At the SevenNet-0 (machine-learned potential) level, PdNiCuSn [I-4m2] shows a bulk modulus B_0 of 149 GPa. According to r²SCAN, Ba3SrAsSbBr2 [Pm] (remark: doubtful) has a hole eff. mass (directional harmonic avg.) of 0.759 m₀. According to LDA, ordered Ta0.5Nb0.5Au4 [Cmmm] has a ΔE_f of -0.10 eV/atom. At the MN12-SX level, ordered MgS0.5Se0.5 [R-3m] (-3% biaxial strain in the (0001) plane, other dimensions held) shows a calculated minimum direct band gap of 4.282 eV. At the PET-OMAD-S (machine-learned potential) level, GaPTe2Se2 [P1] (remark: doubtful: it relaxed to a cell whose proportions differ from the given one's by over 8%; without LO-TO splitting) shows an ω_max(Γ) of 372 cm^-1. At the r²SCAN level, AlInSbBi [Pmm2] (-1.6% biaxial strain in the (010) plane) shows a length of lattice vector a of 4.475 angstrom, a cell length b of 4.626 angstrom, a lattice parameter c of 6.369 angstrom, a theoretical density of 5.953 g/cm³, a mean nearest-neighbour distance of 2.734 angstrom and a shortest bond length from Al to its first coordination sphere of 2.679 angstrom. At the PET-OMAD-S (machine-learned potential) level, In2Al4P5As [P3m1] shows an elastic stiffness c44 of 31.14 GPa, a Poisson's ratio (Hill) of 0.291, a Vickers hardness predicted by an empirical model of 5.401 GPa, an isotropic aggregate V_P of 5.885 km s⁻¹, a polycrystalline transverse sound velocity of 3.197 km s⁻¹ and a Debye temperature derived from elastic moduli of 376.5 K. According to r²SCAN, Zn4SSe2Te [Pmm2] has a theoretical density of 5.164 g/cm³, a mean nearest-neighbour distance of 2.448 angstrom, a length of lattice vector a of 4.048 angstrom, a cell length b of 4.049 angstrom, a lattice parameter c of 11.36 angstrom and an average distance from the Zn site to its 4 nearest neighbors of 2.475 angstrom. At the PBEsol level, WTa2Mo6 [P-31m] shows a resistivity ρ at 300 K of 5.2 micro-ohm cm. According to WC, HfMoSi2C4 [P3m1] has a mean density of states in a window of roughly ±0.2 eV centred on E_F of 0.371 states/eV per atom. At the PBEsol level, CaCu2SiS4 [I-42m] shows a static k value of 10.7. According to r²SCAN+D3(BJ), AlPSnS [P3m1] has a volume of 24.3 Å³/atom.